First-principles data

## monoclinic indium gallium zinc oxide (InGaZnO4) (P2/m), complex formed by the indium vacancy and substitutional tin on the gallium site, cation-ordered model, 6-fold O-coordinated In site, mean neighbour distance 2.19 Å, spin moment 2 μB at charge +2 and 1 μB at charge +1
DD-r2SCAN results
remark: the same atoms are lower as another defect; such values missed their lab check
relaxation energy in charge state +2, from the equilibrium geometry of charge state +1: 1.17 eV
Huang–Rhys factor in charge state +2, starting from the geometry of charge state +1: 37
ħΩ (charge +2, +2/+1 configuration coordinate): 28 meV
relaxation energy in charge state +1, from the equilibrium geometry of charge state +2: 1.28 eV
Huang–Rhys factor in charge state +1, starting from the geometry of charge state +2: 35
ħΩ (charge +1, +2/+1 configuration coordinate): 32 meV

## N_O near the a-HfO2/a-InGa3Zn2O8 interface, site in the amorphous InGa3Zn2O8 film, 0.6 Å off interface 1, bonds to 1 gallium, 1 hafnium and 1 zinc
HSE06 results
remark: one site in one model
net spin magnetic moment in charge state +5: 0.00 μB
nearest-neighbour distance of the N atom (N–O), q = +5: 1.211 angstrom
IAO-based partial atomic charge on N at total charge +5: 0.26 e

## antipolar Pbca phase of Hf0.5Zr0.5O2 with Sr substituted on 3.12% of the cation sites and 1.56% of the O sites vacant for charge compensation, epitaxially strained to the (111) plane of the polar phase at -3% biaxial strain, in its own lowest-energy orientation, single Zr16Hf15SrO63 SQS
r2SCAN results
remark: not checked against measurements
shortest edge length of the pseudo-cubic unit cell: 4.987 angstrom
intermediate axis length of the pseudocubic unit cell: 5.061 angstrom
longest edge of the pseudocubic cell: 5.205 angstrom

## Si self-diffusion along the Σ9 (114)[1-10] symmetric tilt grain boundary in diamond-cubic Si, charge state 0
HSE06 results
remark: not checked against measurements
activation energy Q for diffusion parallel to [1-10], incl. any defect formation: 2.83 eV
activation energy Q for diffusion parallel to [22-1], incl. any defect formation: 3.49 eV

## amorphous Ga-Zn oxide (Ga:Zn = 1:5), O atom (bonded to 4 Zn; 2.88 Å from the defect) at an O vacancy holding two H (charge 0; as two H on metals; the missing O was bonded to 1 Ga and 3 Zn; nearest metals Ga at 1.8 Å, Zn at 2.0 Å, Zn at 2.7 Å, Zn at 2.8 Å and Zn at 3.1 Å)
r2SCAN results
remark: not checked against measurements; a learned potential made the glass; with the core hole its sign may differ
initial-state O 1s binding energy relative to the average for oxygen in the defect-free film: 0.03 eV
O 1s BE shift (initial state only, same atom, defective minus pristine): 0.19 eV

## gas-phase reaction TaBr5 + CH3CH2OH → Ta(CH3CH2O)Br4 + HBr
transition-state theory with Eckart tunneling on ωB97M-V//ωB97X-D3(BJ) results
remark: this method missed its lab check on rates; overstated, as the saddle lies below the reactants
decadic logarithm of the reaction rate constant in cm³ per molecule per second at 100 °C in the high-pressure limit: -12.9
decadic logarithm of the reaction rate constant in cm³ per molecule per second at 200 °C in the high-pressure limit: -13.3
decadic logarithm of the reaction rate constant in cm³ per molecule per second at 300 °C in the high-pressure limit: -13.5
decadic logarithm of the reaction rate constant in cm³ per molecule per second at 400 °C in the high-pressure limit: -13.7

## wurtzite aluminium nitride (P63mc), complex formed by substitutional yttrium on the aluminum site and substitutional hafnium on the aluminum site, charge 0, spin 1/2, about C1 symmetry, nucleus: Al with 4 N at 1.85 to 1.92 Å, 3.07 Å from the atom with the most spin
DD-PBE0 on HSE06 geometries results
remark: the isotropic part lacks core polarization
²⁷Al isotropic hyperfine coupling constant: 4.55 MHz
b(²⁷Al) = (A∥ − A_iso)/2: 5.58 MHz

## non-crystalline In–Ga–Zn oxide with [In]:[Ga]:[Zn] = 1:4:1, Zn atom (bonded to 4 O; 2.73 Å from the defect) at an O vacancy (charge +2; the missing O was bonded to 1 In, 2 Ga and 1 Zn; nearest metals In at 2.4 Å, Ga at 2.5 Å, Zn at 2.7 Å, Ga at 2.8 Å and Zn at 3.2 Å)
r2SCAN results
remark: not checked against measurements; a learned potential made the glass; includes a lasting rearrangement of the glass; without the cell's charged background, about 0.2 eV higher per unit of positive charge; with the core hole its sign may differ
initial-state Zn 1s binding energy relative to the average for zinc in the defect-free film: -0.16 eV
Zn 1s BE shift (initial state only, same atom, defective minus pristine): 0.22 eV

## monolayer of Al2S2Se adopting the α-In2Se3 structure, layer sequence Se–Al–S–Al–S from top to bottom, relaxed from polar initial positions, fourfold metal on the lower side, sixfold on the upper
HSE06 on r2SCAN+rVV10 geometries results
remark: not checked against measurements
vertical electric polarisation P_2D (upwards taken as positive): -19.39 pC/m
ΔV (vacuum above minus vacuum below): -2.190 V

## indium gallium oxide (amorphous, 1 In per 1 Ga), O atom (bonded to 3 In; 3.28 Å from the defect) at an O vacancy (charge 0; the missing O was bonded to 3 In and 1 Ga; nearest metals Ga at 1.6 Å, In at 2.1 Å, In at 2.3 Å, In at 2.6 Å and In at 3.2 Å)
r2SCAN results
remark: not checked against measurements; a learned potential made the glass; with the core hole its sign may differ
initial-state O 1s binding energy relative to the average for oxygen in the defect-free film: -0.31 eV
O 1s BE shift (initial state only, same atom, defective minus pristine): 0.14 eV

## cubic indium sesquioxide, substitutional rhodium on the indium site, charge +1, spin 1/2, on the In site with 6 O at a mean 2.18 Å, about Ci symmetry, nucleus: In with 6 O at 2.11 to 2.29 Å, 3.34 Å from the atom with the most spin, mean of 2 alike
r2SCAN on HSE06 geometries results
spin density integrated over the atom's Voronoi cell: 0.009 electrons

## h-boron nitride (P63/mmc), boron vacancy, at the measured lattice, charge 0, spin 1/2, about C2v symmetry, nucleus: N with 2 B at 1.41 Å, 2.76 Å from the atom with the most spin
HSE06 results
remark: may be spin-contaminated
p-projected spin magnetization within the atom's PAW sphere: -0.510 electrons